1. HfTi2 (space group P-6m2): DFT (LDA) density of states within about 0.2 eV of the Fermi level 1.160 states/eV per atom, mean Fermi velocity 2.373 10⁵ m/s
2. CaZnAl2 (space group R-3m): DFT (LDA) formation energy -0.19 eV/atom
3. Zr2TaSe4Te2 (space group C2/m): BEEF-vdW volume 28.3 Å³/atom
4. Ba2CuSi (space group R3m): DFT (PBEsol) elastic constant C13 6.28 GPa, elastic constant C33 30.06 GPa, elastic constant C44 1.19 GPa, Drude plasma energy (mean over directions) 2.700 eV, Drude plasma energy (in the basal plane) 2.870 eV, Drude plasma energy (along c) 2.324 eV
5. CrB-type ScSi (space group Cmcm), -1% uniaxial strain along [010]: hybrid DFT (HSE06) density of states within about 0.2 eV of the Fermi level 0.404 states/eV per atom, mean Fermi velocity 5.631 10⁵ m/s, energy relative to the unstrained cell 1.390 meV/atom, uniaxial stress, positive in tension -2.482 GPa
6. LaPtAs (space group I41md): DFT (r2SCAN) lattice constant a 4.242 Å, lattice constant c 15.16 Å, density 9.953 g/cm³, mean distance to the nearest neighbour 2.734 Å, shortest distance from La to its first shell of neighbours 3.252 Å, longest distance from La to its first shell of neighbours 3.305 Å
7. Zr2TeSe (space group Imma): HSE12 density of states within about 0.4 eV of the Fermi level 0.448 states/eV per atom
8. Nb2CSb MAX phase: DFT (PBEsol) lowest optical phonon at the zone centre (negative if imaginary) 85.17 cm⁻¹, resistivity from phonons at 300 K (in the basal plane) 39.60 μΩ cm, resistivity from phonons at 300 K (along c) 23.39 μΩ cm, electron-phonon coupling constant λ 0.653, electrons' mean free path at 300 K 4.242 nm